Q: What does PET-OMat-S (machine-learned potential) give for the (10-10) surface of CaCuIn [P-62m] (19.1 Å film)?
A: The surface energy is 0.78 J/m2.

Task: estimate the HSE12 result for a neutral N vacancy in Hf4NO [P-1] (36-atom cell).
Answer: density of states within about 0.4 eV of the Fermi level 0.290 states/eV per atom

Task: estimate the DFT-LDA result for ordered Hf1.5Ti0.5Pt3 [No. 38] (remark: doubtful: it includes the strain energy of another functional's geometry).
Answer: energy of formation -1.07 eV/atom

Task: estimate the hybrid DFT (HSE06) result for a neutral N vacancy in Ti6Ga2N [P4/mmm] (36-atom cell).
Answer: density of states within about 0.4 eV of the Fermi level 0.711 states/eV per atom

Task: estimate the DFT (r2SCAN) result for a (001)-oriented rocksalt CeSb surface (15.7 Å thin film).
Answer: work function 3.84 eV

Task: estimate the DFT (r2SCAN) result for a (110)-oriented Ca1 In4 Zn1 surface [No. 63] (4.3 Å thin film).
Answer: mean distance to the nearest neighbour 2.818 Å, distance between the film's outermost nuclei 3.215 Å and shortest distance between two atoms 2.694 Å

Q: What does DFT (PBEsol) give for Au1 Co1 K2 O4 [No. 38] (remark: doubtful: the gap is so narrow that the bands may be inverted)?
A: The mean electron mass is 3.28 m_e.

Task: estimate the AM05 result for a gallium-on-platinum substitution (Ga_Pt) (site 3 of 5) in Pd3 Pt12 Ru1 [No. 123] (substituted fraction x = 1/24) (remark: doubtful: it includes the strain energy of another functional's geometry).
Answer: substitution energy -1.70 eV

Task: estimate the DFT (r2SCAN) result for a (100)-oriented As2 Hf1 Ni1 surface [No. 129] (7.6 Å thin film).
Answer: density of states within about 0.2 eV of the Fermi level 0.720 states/eV per atom

Task: estimate the DFT (PBEsol) result for Ac2 Mn1 Ni1 O6 [No. 12].
Answer: largest spin moment on one atom 2.667 μB

Q: What does DFT (r2SCAN) give for Ag3 Ga2 In1 Se6 [No. 12]?
A: The density of states within about 0.4 eV of the Fermi level is 0.282 states/eV per atom and the energy of mixing from AgInSe2 and AgGaSe2 in the R-3m structure is 6.606 meV/atom.

Task: estimate the hybrid DFT (HSE06) result for MnRhSb [F-43m].
Answer: density of states within about 0.2 eV of the Fermi level 0.488 states/eV per atom, spin polarisation near the Fermi level -4.80 % and largest spin moment on one atom 4.312 μB

Task: estimate the optB88-vdW result for the neutral gallium self-interstitial (Ga_i) in Al4 Ga2 Pd1 Y1 [No. 123] (supercell size: 32 atoms, reference: pure elements) (remark: doubtful: it includes the strain energy of another functional's geometry).
Answer: defect formation energy 2.39 eV

Q: What does HSE12s give for a neutral zinc vacancy defect (Vac_Zn) (next to 1 Ga and 2 Zn) in Ga1 Hf2 Zn3 [No. 25] (36-atom simulation cell)?
A: The density of states within about 0.4 eV of the Fermi level is 0.385 states/eV per atom.

Task: estimate the DFT (r2SCAN) result for the (010) surface of ZrNbNiP [P21/m] (3.6 Å film).
Answer: density of states within about 0.2 eV of the Fermi level 0.728 states/eV per atom

Q: What does DFT (PBEsol) give for Cd6 S2 Se1 Te3 [No. 8]?
A: The energy of formation is -0.46 eV/atom.

Q: What does DFT (PBEsol) give for Ir3Cu2 [R-3m] (remark: without LO-TO splitting)?
A: The top optical phonon is 255 cm-1.

Q: What does DFT (PBEsol) give for neutral hydrogen in an interstitial position (H_i) in Ag1 In5 Y3 [No. 157] (supercell size: 27 atoms, reference: pure elements)?
A: The defect formation energy is -0.17 eV.

Task: estimate the DFT (PBEsol) result for Mo1 Si2 Ti5 [No. 115].
Answer: energy of formation -0.52 eV/atom

Task: estimate the MS-B86bl result for a (010)-oriented Cu2 Sn1 Te3 surface [No. 44] (19.3 Å thin film).
Answer: density of states within about 0.2 eV of the Fermi level 0.098 states/eV per atom

Task: estimate the AM05 result for Cs1 H4 Pd1 Rb1 [No. 119].
Answer: mean electron mass 0.85 m_e

Q: What does rVV10 give for a free-standing 2D crystal of Pt2 S1 Se5 V1 [No. 8] (2 layers thick)?
A: The net moment is 0.11 μB/atom.

Q: What does DFT (r2SCAN) give for a (100)-oriented Ag1 Ga1 Te2 surface [No. 14] (7.6 Å thin film)?
A: The calculated smallest direct gap is 1.877 eV.
In experiments on bulk Ag1 Ga1 Te2 (chalcopyrite, I-42d), the band gap is 1.32 eV (direct).

Q: What does DD-RSH-CAM give for an aluminum-on-gallium substitution (Al_Ga) in Ga1 Ge1 O3 [No. 162] (substituted fraction x = 1/6)?
A: The calculated widest gap near the Fermi level is 5.489 eV and the calculated gap between filled and empty levels is 5.489 eV.